First-principles data

GeIn2Te4 (R3m, No. 160) was studied in r²SCAN+rVV10, where its density of states within about 0.2 eV of the Fermi level equals 0.188 states/eV per atom.

Br3INb2O2 (P1, No. 1) (+3% uniaxial strain along [010], other dimensions held) was studied in rVV10, where its lowest optical phonon at the zone centre (negative if imaginary) equals 60.32 cm⁻¹.

Ge2NbTaTi2 (P-4m2, No. 115) was studied in PBEsol, where its resistivity times mean free path, ρλ (along c) equals 21.30 10⁻¹⁶ Ω m².

BeHg2MgTe4 (I-42m, No. 121) was studied in r2SCAN, where its volume equals 31.3 Å³ per atom.

Within SevenNet-0 (machine-learned potential), Cu2NiSe4Si (Fmm2, No. 42) is found to have an elastic Debye temperature of 222.7 K.

Al3Cu3NbTa (P4mm, No. 99) (+3% biaxial strain in the (001) plane, other dimensions held) was studied in mBEEF, where its density of states within about 0.2 eV of the Fermi level equals 0.530 states/eV per atom.

MnN2Ni5Sn2 (I4/mmm, No. 139) was studied in r2SCAN, where its density equals 8.624 g/cm³, its mean distance to the nearest neighbour equals 2.102 Å, its lattice constant a equals 5.521 Å, its lattice constant c equals 7.754 Å, its mean distance from Mn to its 2 nearest neighbours equals 1.962 Å and its mean distance from Ni to its 2 nearest neighbours equals 1.945 Å.

As4SOSe4 (Cm) was studied in MACE-MPA-0+D3(BJ) (machine-learned potential), where its volume equals 23.5 Å³ per atom.

BeTe4Zn3 (R3m, No. 160) (+2.25% shear strain between [1-100] and [0001]) was studied in TASK, where its theoretical smallest direct gap equals 2.877 eV.

Within DD-RSH-CAM, BiHAt2 (P63/mmc) is found to have a theoretical band gap of 1.18 eV.

Within PBEsol, AlAsGaInP2 (C2221, No. 20) is found to have an electron effective mass of 0.11 electron masses.

Within r2SCAN, Ge2MgRh2Sr (P-3m1, No. 164) (on the lattice of CaMgRh2Ge2) is found to have a resistivity times mean free path, ρλ (along c) of 24.84 10⁻¹⁶ Ω m².

Within PBEsol, CsNaPH (P3m1) (at 1 GPa) is found to have a volume of 24.8 Å³ per atom.

Within r²SCAN+rVV10, Al3Co2Rh (P4/mmm, No. 123) is found to have a volume of 11.9 Å³ per atom.

InLiSSe (I212121, No. 24) (+3% uniaxial strain along [100]) was studied in PBEsol, where its static dielectric constant equals 8.6.

L21 AlCo2Mn (-0.8% biaxial strain in the (001) plane) was studied in r2SCAN, where its lowest optical phonon at the zone centre (negative if imaginary) equals 246.8 cm⁻¹.